At the r²SCAN+rVV10 level, CaPb₅Te₆ (space group C2/m) shows an average Bader charge of Ca of 1.46 e, an average Bader charge of Pb of 0.78 e and an average Bader charge of Te of -0.90 e.